DFT results

Cu3Fe2Ge [P63/mmc, #194]
functional: PBEsol+SOC
net spin moment: 0.84 μB per atom

Mn4Co8SnPb3 [Pm-3m], +1.6% uniaxial strain along [001]
functional: GGA-PBEsol
net spin moment: 1.27 μB per atom

Co2MnPdRu2 [P4mm, #99]
functional: HSEsol
remark: not the ground state
net spin moment: 1.92 μB per atom

Ir2PuSi2 [P4/nmm, #129]
functional: MS-PBEl
remark: not the ground state
net spin moment: 1.00 μB per atom

CrS2 [Fd-3m]
functional: HSE06 hybrid DFT
net spin moment: 0.78 μB per atom

Al3Co2Ni3 [Pm, #6], on the lattice of Co2Pd3Ni3
functional: HSE06 hybrid DFT
net spin moment: 0.49 μB per atom

Au2CrNi [I-4m2, #119], -3.6% uniaxial strain along [110]
functional: GGA-PBEsol
net spin moment: 0.00 μB per atom

GeTeU [I4/mmm, #139]
functional: GGA-PBEsol
net spin moment: 0.58 μB per atom

BrErTe [Pmmn, #59], on the lattice of ErSeBr
functional: r2SCAN+D3(BJ)
net spin moment: 0.99 μB per atom

Fe3Nb [Pm-3m, #221], on the lattice of VFe3
functional: r2SCAN meta-GGA
net spin moment: 1.20 μB per atom

AlFeMn7Ta3 [P3m1, #156]
functional: GGA-PBEsol
net spin moment: 0.11 μB per atom

CuGa2Ir4Mn [P4/mmm, #123]
functional: r2SCAN meta-GGA
net spin moment: 0.00 μB per atom

CrHf6OsRu4 [Immm, #71]
functional: r2SCAN meta-GGA
net spin moment: 0.14 μB per atom

Fe2Mn3Ni [P3m1, #156]
functional: GGA-PBEsol
net spin moment: 0.38 μB per atom

spinel GeNi2O4, +3% uniaxial strain along [110], other dimensions held
functional: GGA-PBEsol
net spin moment: 0.57 μB per atom

LaRu2FeO6 [R3], +2.4% biaxial strain in the (0001) plane, other dimensions held
functional: r2SCAN meta-GGA
net spin moment: 0.70 μB per atom

CoMn3Ni4 [P4/mmm, #123], -1.5% biaxial strain in the (001) plane
functional: GGA-PBEsol
net spin moment: 0.88 μB per atom

Mn3Se4 [P63/m, #176]
functional: r2SCAN meta-GGA
net spin moment: 1.54 μB per atom

IrCo3Pt [R3m]
functional: GGA-PBEsol
net spin moment: 1.11 μB per atom

Fe3O14SbSi2Sr3 [P321, #150], spins 120° order
functional: LDA+U
net spin moment: 0.00 μB per atom

MnPPd [P-62m, #189]
functional: GGA-PBEsol
remark: not the ground state
net spin moment: 0.93 μB per atom

MnGe [P213], -3% uniaxial strain along [001]
functional: r2SCAN meta-GGA
net spin moment: 1.09 μB per atom
experiment: unstrained MnGe (B20, P213): saturation moment per atom = 0.95 μB (in a saturating field, 5 K, approximate; field-induced technical saturation above about 13 T, helimagnet, magnetization curves)

CoFe6Ge [P4/mmm, #123]
functional: GGA-PBEsol
net spin moment: 1.87 μB per atom

AgF6Ru [R-3, #148]
functional: HLE17
net spin moment: 0.38 μB per atom